Computed values

Task: estimate the r2SCAN result for Au1 P4 Re1 [C2/m].
Answer: magnetization M 0.00 μ_B/atom

Task: estimate the r²SCAN+rVV10 result for S1 Se1 Sn1 [P2/m].
Answer: magnetization M 0.00 μ_B/atom

Task: estimate the r2SCAN result for Au1 Ca2 Pd2 [Immm].
Answer: magnetization M 0.00 μ_B/atom

Task: estimate the r2SCAN result for Sn1 Y2 Zn3 [P3m1].
Answer: magnetization M 0.00 μ_B/atom